DFT results

cubic yttria, Ca on the Y site neighboring Hf on the Y site, charge +1, spin 1/2, on the Y site with 6 O at a mean 2.28 Å and the Y site with 6 O at a mean 2.28 Å, about C1 symmetry, nucleus: Ca with 6 O at 2.34 to 2.51 Å, part of the defect, 2.51 Å from the atom with the most spin by HSE06 (remark: the isotropic part lacks core polarization) -> Ca-43 hyperfine principal value with the smallest modulus -0.39 MHz, intermediate-magnitude principal value of the ⁴³Ca hyperfine tensor 1.21 MHz, largest principal ⁴³Ca hyperfine interaction constant by absolute value 1.30 MHz
wurtzite aluminum nitride, Ca on the Al site neighboring Mg on the Al site, charge -1, spin 1/2, about Cs symmetry, nucleus: Ca with 5 N at 2.18 to 2.89 Å, part of the defect, 2.19 Å from the atom with the most spin by HSE06 (remark: the isotropic part lacks core polarization) -> Ca-43 hyperfine principal value with the smallest modulus -12.4 MHz, intermediate-magnitude principal value of the ⁴³Ca hyperfine tensor -12.6 MHz, largest principal ⁴³Ca hyperfine interaction constant by absolute value -37.8 MHz